Formula & Symmetry & System & Method & Remark & Result \\
\hline
diamond cubic silicon & Fd$\bar{3}$m & O$_\text{i}$-H$_\text{i}$ pair, charge +1, Cs symmetry, local vibrational mode: the 2nd highest of 4, shared by the defect's O and H & PBEsol at r²SCAN's lattice & - & harmonic vibrational frequency (64-site supercell, single k-point) 1107 cm-1 \\
monoclinic ordered Hf$_{0.5}$Zr$_{0.5}$O$_2$ & Pc & H$_\text{i}$-Al$_\text{Hf}$ pair, polar orthorhombic phase, Hf and Zr in alternate (001) planes, charge -2, C1 symmetry, local vibrational mode: the highest of 3 & DFT (r2SCAN) & - & ω$_{harm}$ 1550 cm-1; harmonic vibrational frequency (96-site supercell, single k-point) 1537 cm-1; harmonic frequency with the defect's H replaced by D 1110 cm-1 \\
α-Al2O3 & R-3c & C on Al's site next to a vacancy of O, charge +3, C1 symmetry, local vibrational mode: the 3rd highest of 3, mostly of atoms other than the defect's C & HSE06 at r²SCAN's lattice & its lab check passed, but had no case like this & ω$_{harm}$ 1113 cm-1 \\
low quartz (silica) & - & V$_\text{Si}$-F$_\text{O}$ pair, charge 0, C1 symmetry, local vibrational mode: the 2nd highest of 2, mainly a stretch of Si-F, in a phonon gap & RPBE at r²SCAN's lattice & its lab check passed, but had no case like this & ω$_{harm}$ 932 cm-1 \\
monoclinic HfO2 & P21/c & Y on Hf's site next to interstitial H, charge 0, C1 symmetry, local vibrational mode: the 2nd highest of 2, a bend or wag of H across its bond to O & HSE06 at r²SCAN's lattice & - & ω$_{harm}$ 934 cm-1 \\
hydroxylated (111) facet of bixbyite-structured Y$_2$O$_3$ with 3.1 bridged OH groups/nm² & - & band of the O-H stretch of OH bonded to three Y (6 modes per cell), lateral cell size 1.9 nm² & DFT-PBEsol & such values missed their lab check in r2SCAN+rVV10 & intensity-weighted mean harmonic frequency 3721 cm-1 \\
β-Si$_3$N$_4$(0001) with NH$_2$ and NH coverages of 6.0 and 6.0 nm⁻² & - & band of the bend of NH bonded to two Si (the 3rd highest in wavenumber of 4 such; one mode per cell) at the reacting site after the step N-H* + Si(nPr)Cl3 → N-Si(nPr)Cl2* + HCl, lateral cell size 1.5 nm² & rev-vdW-DF2 & such values missed their lab check in r2SCAN+rVV10; the product may have lower forms & harmonic vibrational wavenumber ν̃ 1151 cm-1 \\
HfSiO4 & I41/amd & B on Si's site, charge -1, D2d symmetry, local vibrational mode: the highest of 3, in a phonon gap & PBEsol at r²SCAN's lattice & its lab check passed, but had no case like this & ω$_{harm}$ 822 cm-1 \\
InGaZnO4 & P2/m & N on O's site, Ga and Zn ordered in rows, charge -1, Cs symmetry, local vibrational mode: the highest of 2 & PBEsol at r²SCAN's lattice & its lab check passed, but had no case like this & ω$_{harm}$ 735 cm-1 \\
OH-terminated 4H-SiC(0001) (one OH per surface Si atom) & - & band of the umbrella of CH3 bonded to Si (3 modes per cell) at the reacting site after the step O-H* + SiMe3(NMe2) → O-SiMe3* + HNMe2, lateral cell size 1.0 nm² & rev-vdW-DF2 & an idealized termination; the product may have lower forms & intensity-weighted mean harmonic frequency 1238 cm-1 \\
gaseous BHBr⁻ & - & singlet, anion of: bromohydridoboron & ωB97X-D3(BJ) & - & harmonic normal-mode frequency no. 1 of 3 counted from the lowest 392 cm-1; harmonic normal-mode frequency no. 2 of 3 counted from the lowest 960 cm-1; harmonic normal-mode frequency no. 3 of 3 counted from the lowest 2265 cm-1 \\
clean Si0.5Ge0.5(001)-2×1 & - & band of the wag of AsH2 bonded to Si (one mode per cell) at the reacting site after the step AsH3(g) → AsH2* + H* (at the two atoms of one dimer (bare Si and bare Si)), lateral cell size 2.5 nm² & DFT-PBEsol & the product may have lower forms & harmonic vibrational wavenumber ν̃ 559 cm-1 \\